Calculated properties

| Formula | Space group | Method | Result |
|---|---|---|---|
| rhombohedral BaLa$_{2}$Ag$_{2}$In$_{2}$ | R$\bar{3}$m | r2SCAN | (ρλ)_max (worst transport axis) 37.7 ×10⁻¹⁶ Ω m² |
| NiAu2Zn5 | I4/mmm | r2SCAN | (ρλ)_max (worst transport axis) 16.1 ×10⁻¹⁶ Ω m² |
| Sc2Pd2Ga | Immm | r2SCAN | (ρλ)_max (worst transport axis) 42.7 ×10⁻¹⁶ Ω m² |
| Y2Zr4Al3C3 | C2/c | r2SCAN | (ρλ)_max (worst transport axis) 73.8 ×10⁻¹⁶ Ω m² |
| tetragonal SrYPd$_{2}$ | P4/mmm | r2SCAN | (ρλ)_max (worst transport axis) 14.2 ×10⁻¹⁶ Ω m² |
| tetragonal YFe$_{4}$Ga$_{8}$ | I4/mmm | r2SCAN | (ρλ)_max (worst transport axis) 22.1 ×10⁻¹⁶ Ω m² |
| hexagonal MnRhGe | P6$_{3}$/mmc | r2SCAN | (ρλ)_max (worst transport axis) 10.9 ×10⁻¹⁶ Ω m²; degree of transport spin polarisation 16 % |
| tetragonal Ir$_{2}$CuGa$_{2}$ | P4/mbm | r2SCAN | (ρλ)_max (worst transport axis) 17.0 ×10⁻¹⁶ Ω m² |
| rhombohedral Rh$_{3}$Ga$_{4}$ | R$\bar{3}$m | r2SCAN | (ρλ)_max (worst transport axis) 21.9 ×10⁻¹⁶ Ω m² |
| orthorhombic Fe$_{2}$ZrIn | Pmma | r2SCAN | (ρλ)_max (worst transport axis) 88.4 ×10⁻¹⁶ Ω m² |
| monoclinic Au$_{4}$GaBi$_{2}$Sb | P2/m | r2SCAN | (ρλ)_max (worst transport axis) 12.9 ×10⁻¹⁶ Ω m² |
| monoclinic Ti$_{2}$NiPd | Pm | r2SCAN | (ρλ)_max (worst transport axis) 17.4 ×10⁻¹⁶ Ω m² |
| Li3PaPu2Te6 | C2/m | r2SCAN+rVV10 | (ρλ)_max (worst transport axis) 227 ×10⁻¹⁶ Ω m²; degree of transport spin polarisation 100 % |
| Ni3Cu2Ge2 | R-3m | r2SCAN | (ρλ)_max (worst transport axis) 14.7 ×10⁻¹⁶ Ω m² |
| rhombohedral Mg$_{2}$Rh$_{3}$Sn$_{2}$ | R$\bar{3}$m | r2SCAN | (ρλ)_max (worst transport axis) 23.1 ×10⁻¹⁶ Ω m² |
| tetragonal TiPt$_{5}$Zn$_{4}$ | P4/mmm | r2SCAN | (ρλ)_max (worst transport axis) 16.7 ×10⁻¹⁶ Ω m² |
| hexagonal Zr$_{2}$Mn$_{3}$Ge | P6$_{3}$/mmc | r2SCAN | (ρλ)_max (worst transport axis) 48.5 ×10⁻¹⁶ Ω m² |
| ThIrBC | P4/nmm | r2SCAN | (ρλ)_max (worst transport axis) 25.4 ×10⁻¹⁶ Ω m² |
| orthorhombic CaZr$_{2}$F$_{11}$ | Ibam | r2SCAN | (ρλ)_max (worst transport axis) 116 ×10⁻¹⁶ Ω m²; degree of transport spin polarisation -100 % |
| tetragonal La$_{2}$CoAuN | P4/mmm | r2SCAN | (ρλ)_max (worst transport axis) 22.8 ×10⁻¹⁶ Ω m² |
| Au13Si2 | P-1 | r2SCAN | (ρλ)_max (worst transport axis) 17.6 ×10⁻¹⁶ Ω m² |
| rhombohedral Y$_{8}$PTe$_{4}$Se$_{3}$ | R$\bar{3}$m | r2SCAN+rVV10 | (ρλ)_max (worst transport axis) 47.8 ×10⁻¹⁶ Ω m² |
| Cu2ZnAlS4 | #121 | r2SCAN | (ρλ)_max (worst transport axis) 85.3 ×10⁻¹⁶ Ω m² |
| orthorhombic La$_{4}$GaNTe | Cmcm | r2SCAN+rVV10 | (ρλ)_max (worst transport axis) 49.5 ×10⁻¹⁶ Ω m²; degree of transport spin polarisation -10 % |
| MnTi2Te4 | C2/m | r2SCAN | (ρλ)_max (worst transport axis) 140 ×10⁻¹⁶ Ω m²; degree of transport spin polarisation -3 % |
| orthorhombic Y$_{2}$ScAl$_{2}$ | Immm | r2SCAN | (ρλ)_max (worst transport axis) 47.0 ×10⁻¹⁶ Ω m²; degree of transport spin polarisation 55 % |
| tetragonal Ba$_{2}$MgPt$_{4}$Ga$_{3}$ | P$\bar{4}$m2 | r2SCAN | (ρλ)_max (worst transport axis) 26.0 ×10⁻¹⁶ Ω m² |
| tetragonal TiPd$_{4}$Au$_{4}$ | I4/mmm | r2SCAN | (ρλ)_max (worst transport axis) 19.4 ×10⁻¹⁶ Ω m² |
| rhombohedral CaNiCu$_{2}$ | R$\bar{3}$m | r2SCAN | (ρλ)_max (worst transport axis) 22.0 ×10⁻¹⁶ Ω m² |
| tetragonal CaTiIr | P4/nmm | r2SCAN | (ρλ)_max (worst transport axis) 31.9 ×10⁻¹⁶ Ω m²; degree of transport spin polarisation 6 % |
| HfAuAl | P-62m | r2SCAN | (ρλ)_max (worst transport axis) 80.2 ×10⁻¹⁶ Ω m² |
| tetragonal EuYTl$_{2}$ | P4/mmm | r2SCAN | (ρλ)_max (worst transport axis) 21.3 ×10⁻¹⁶ Ω m²; degree of transport spin polarisation -21 % |